First-principles data

formula  symmetry  case  theory  remark  result
TaIr2  Cmmm  -3% uniaxial strain along [100]  PBEsol  -  DOS near E_F (about ±0.2 eV) 0.496 states/eV per atom; E(ε) − E(0) 14.52 meV/atom; longitudinal stress in uniaxial tension (+) or compression (−) -9.968 GPa
NiGeOS  P4/nmm  -  r2SCAN+rVV10  -  V/N 17.1 Å^3/atom
GaInAs2  Pmc21  -  SevenNet-l3i5 (machine-learned potential)  -  V/N 26.7 Å^3/atom
SrMnZnAs  P4/nmm  on the lattice of SrMnZnP  HISS  doubtful: a control may not isolate what it is meant to, or may not be quite as described  DOS near E_F (about ±0.2 eV) 0.353 states/eV per atom; spin polarisation near the Fermi level -30.28 %; largest on-site spin moment 4.395 μ_B
IrCo₂  Fd3̄m, #227  -  BEEF-vdW  -  magnetization M 1.55 Bohr magnetons per atom
C₂H₂N₂O  Pnma, #62  -  HSE06+D3  -  V/N 11.4 Å^3/atom
B₇As₃Bi₄  R3m, #160  -  PET-OMAD-S (machine-learned potential)  -  lowest Γ-point phonon frequency excluding acoustic modes (imaginary reported as negative) 34.93 cm^-1
CdGd₃O  R3̄m, #166  -  r2SCAN  -  ΔE_f -1.37 eV/atom
Mg₄Ag₄Bi₃Sb  I4mm, #107  -  PBEsol  -  cell parameter a 6.338 Å; unit-cell parameter c 13.59 Å; theoretical density 7.770 g/cm3; average distance from each atom to its closest neighbor 2.922 Å
CsRbCd₂SbP  P3̄m1, #164  cell parameters taken from CsRbZn₂SbP  PET-OMat-S (machine-learned potential)  -  stiffness matrix element C44 12.02 GPa; Poisson's ratio (Voigt–Reuss–Hill average) 0.329; longitudinal wave velocity of the polycrystalline aggregate 3.257 km/s; speed of sound (shear waves, polycrystal) 1.644 km/s; Θ_D (elastic) 172.1 K
Al₂GaP₂As  I4mm, #107  -  rMS-RPBEl  -  ΔE_f -0.18 eV/atom
Sn₂As₂Se₅  P3̄m1, #164  applied [11̄00]–[0001] shear of +4.5%  HSE06+D3  -  calculated lowest direct bandgap 0.583 eV; E(ε) − E(0) 1.547 meV/atom; shearing stress (τ) 0.340 GPa
YHfNO₂  I2₁2₁2₁, #24  -  MS2  -  average electron effective mass 0.56 mₑ
Co₂AgAl₄  R3̄m, #166  spin polarisation off  PBEsol  -  DOS near E_F (about ±0.4 eV) 0.679 states/eV per atom; energy relative to the ferromagnetically initialized state 18.90 meV per Co atom
CsNaMnCl4Br2  I-4m2  -  PET-OMat-S (machine-learned potential)  without LO-TO splitting  highest phonon wavenumber at q = 0 (without LO–TO splitting) 328 cm^-1
Ta₂VCo₃  P6₃/mmc, #194  -  MACE-MPA-0 (machine-learned potential)  without LO-TO splitting  highest phonon wavenumber at q = 0 (without LO–TO splitting) 281 cm^-1